According to MACE-MPA-0 (machine-learned potential), Nb2SeS (space group P-6m2) has an enthalpy of formation of -0.78 eV/atom.

At the LDA+SOC level, Au3Ag5Sn8 (space group Pm) (remark: doubtful: it includes the strain energy of another functional's geometry) shows an enthalpy of formation of -0.09 eV/atom.

At the PET-OMAD-S (machine-learned potential) level, NbZrN2 (space group P4/mmm) shows an enthalpy of formation of -1.56 eV/atom.

According to SevenNet-l3i5 (machine-learned potential), MnSi (space group F-43m) has an enthalpy of formation of 0.80 eV/atom. As measured, MnSi (P213) has a formation enthalpy of -60.7 kJ/mol (298 K).